Calculations on TiCrRu4Ir2 [Cmmm, no. 65] with revTPSS (remark: doubtful: it includes the strain energy of another functional's geometry) yield a ΔH<sub>f</sub> of -0.20 eV atom⁻¹.